DFT results

r2SCAN+rVV10 gives the reaction Ca-O + H2 → Ca-H + H-O of one molecule with one Ca-O bond in amorphous CaMgSi2O6 (at one 2.47 Å bond picked as typical, with the attacked Ca bonded to 5 O, and the leaving O to 1 Si, 2 Mg and 1 Ca at angles of 92°, 97° and 117° to the bond, with the molecule beside it, before it reacts) (remark: a learned potential made the glass) an attacked-Ca Bader charge of 1.62 e, a QTAIM charge of the leaving O atom of -1.63 e, a Bader charge on the attacking H atom of the molecule of 0.02 e and a Bader charge of the transferred hydrogen of -0.03 e.